Simulation summary

Calculations on the beryllium–silicon complex (BeC–SiC) in diamond (carbon) (charge -1, spin 1/2, about C3v symmetry, nucleus: C with 3 C at 1.52 Å and 1 Si at 1.75 Å, 1.75 Å from the atom with the most spin, mean of 3 alike) with PBEsol on HSE06 geometries yield a ¹³C isotropic hyperfine parameter a_iso of 8.76 MHz, a b(¹³C) (where A∥ = a + 2b) of 2.19 MHz and a spin-up minus spin-down electron count in the atom's Voronoi cell of 0.018 electrons.